- isolated system of one neutral neon atom and one neutral antimony atom, lowest electronic state found, relative to the separate atoms: scalar-relativistic LDA (remark: not checked against measurements) interaction energy (1.8 Å apart) 3.251 eV, interaction energy (2 Å apart) 1.969 eV, interaction energy (2.2 Å apart) 1.029 eV, interaction energy (2.4 Å apart) 0.501 eV, interaction energy (2.6 Å apart) 0.223 eV, interaction energy (2.8 Å apart) 0.082 eV
- an isolated pair of neutral B and Rh atoms, lowest electronic state found, relative to the separate atoms: scalar-relativistic LDA (remark: not checked against measurements) interaction energy (0.9 Å apart) 46.57 eV, interaction energy (1 Å apart) 23.30 eV, interaction energy (1.1 Å apart) 9.861 eV, interaction energy (1.2 Å apart) 2.024 eV, interaction energy (1.3 Å apart) -2.548 eV, interaction energy (1.4 Å apart) -5.150 eV
- isolated system of one neutral iron atom and one neutral niobium atom, lowest electronic state found, relative to the separate atoms: scalar-relativistic ωB97M-V (remark: not checked against measurements) interaction energy (0.6 Å apart) 963.9 eV, interaction energy (0.7 Å apart) 526.1 eV, interaction energy (0.8 Å apart) 288.6 eV, interaction energy (0.9 Å apart) 163.2 eV, interaction energy (1 Å apart) 94.07 eV, interaction energy (1.1 Å apart) 54.22 eV
- Ba–Ba pair (neutral atoms, isolated), lowest electronic state found, relative to the separate atoms: scalar-relativistic LDA (remark: not checked against measurements) interaction energy (1.4 Å apart) 90.43 eV, interaction energy (1.5 Å apart) 65.16 eV, interaction energy (1.6 Å apart) 46.31 eV, interaction energy (1.8 Å apart) 23.69 eV, interaction energy (2 Å apart) 11.77 eV, interaction energy (2.2 Å apart) 5.604 eV
- isolated system of one neutral magnesium atom and one neutral palladium atom, lowest electronic state found, relative to the separate atoms: scalar-relativistic MP2 (remark: not checked against measurements) interaction energy (0.2 Å apart) 10069.0 eV, interaction energy (0.25 Å apart) 6176.5 eV, interaction energy (0.3 Å apart) 4048.4 eV, interaction energy (0.35 Å apart) 2811.3 eV, interaction energy (0.4 Å apart) 2020.7 eV, interaction energy (0.45 Å apart) 1457.4 eV
- isolated system of one neutral technetium atom and one neutral silver atom, lowest electronic state found, relative to the separate atoms: scalar-relativistic MP2 (remark: not checked against measurements) interaction energy (2 Å apart) 1.578 eV, interaction energy (2.2 Å apart) -0.333 eV
- isolated system of one neutral iridium atom and one neutral platinum atom, lowest electronic state found, relative to the separate atoms: scalar-relativistic ωB97M-V (remark: not checked against measurements) interaction energy (1 Å apart) 317.8 eV
- isolated system of one neutral rhenium atom and one neutral lead atom, lowest electronic state found, relative to the separate atoms: scalar-relativistic ωB97M-V (remark: not checked against measurements) interaction energy (1 Å apart) 356.4 eV, interaction energy (1.1 Å apart) 228.6 eV
- isolated system of one neutral magnesium atom and one neutral ruthenium atom, lowest electronic state found, relative to the separate atoms: scalar-relativistic r2SCAN (remark: not checked against measurements) interaction energy (1.8 Å apart) 2.081 eV, interaction energy (2 Å apart) 0.230 eV, interaction energy (2.2 Å apart) -0.481 eV, interaction energy (2.4 Å apart) -0.928 eV
- an isolated pair of neutral Cu and Ge atoms, lowest electronic state found, relative to the separate atoms: scalar-relativistic PBE0 (remark: not checked against measurements) interaction energy (2 Å apart) -1.621 eV
- isolated system of one neutral silicon atom and one neutral rhenium atom, lowest electronic state found, relative to the separate atoms: scalar-relativistic PBE0 (remark: not checked against measurements) interaction energy (0.6 Å apart) 815.2 eV, interaction energy (0.7 Å apart) 480.8 eV, interaction energy (0.8 Å apart) 297.2 eV
- an isolated pair of neutral N and Cu atoms, lowest electronic state found, relative to the separate atoms: scalar-relativistic LDA (remark: not checked against measurements) interaction energy (0.4 Å apart) 810.4 eV, interaction energy (0.45 Å apart) 566.5 eV, interaction energy (0.5 Å apart) 398.6 eV, interaction energy (0.6 Å apart) 206.6 eV, interaction energy (0.7 Å apart) 114.0 eV, interaction energy (0.8 Å apart) 65.73 eV
- isolated system of one neutral argon atom and one neutral cesium atom, lowest electronic state found, relative to the separate atoms: scalar-relativistic CCSD(T) (remark: not checked against measurements) interaction energy (0.9 Å apart) 276.6 eV, interaction energy (1 Å apart) 194.2 eV, interaction energy (1.1 Å apart) 137.4 eV, interaction energy (1.2 Å apart) 97.12 eV, interaction energy (1.3 Å apart) 69.31 eV, interaction energy (1.4 Å apart) 50.67 eV
- isolated system of one neutral hydrogen atom and one neutral krypton atom, lowest electronic state found, relative to the separate atoms: scalar-relativistic Hartree-Fock (remark: not checked against measurements) interaction energy (0.25 Å apart) 468.7 eV, interaction energy (0.3 Å apart) 314.8 eV, interaction energy (0.35 Å apart) 223.9 eV, interaction energy (0.4 Å apart) 166.0 eV, interaction energy (0.45 Å apart) 126.2 eV, interaction energy (0.5 Å apart) 97.29 eV
- isolated system of one neutral helium atom and one neutral osmium atom, lowest electronic state found, relative to the separate atoms: scalar-relativistic CCSD(T) (remark: not checked against measurements; lacks spin-orbit coupling, which matters here) interaction energy (1.2 Å apart) 6.468 eV, interaction energy (1.3 Å apart) 4.070 eV, interaction energy (1.4 Å apart) 2.759 eV, interaction energy (1.5 Å apart) 2.087 eV, interaction energy (1.6 Å apart) 1.772 eV, interaction energy (1.8 Å apart) 1.208 eV
- an isolated pair of neutral O and Cl atoms, lowest electronic state found, relative to the separate atoms: scalar-relativistic r2SCAN (remark: not checked against measurements) interaction energy (1.4 Å apart) -2.437 eV